Computed values

We ran DFT-r2SCAN on Mo3Cr2MnB4 (Pm) and found that its modulus of rigidity is 194 GPa and its Young modulus is 468 GPa. When rhombohedral ScLa₄Te₅ (R-3m) is calculated with r²SCAN+rVV10, the modulus of rigidity is 25 GPa and the Young modulus is 67 GPa.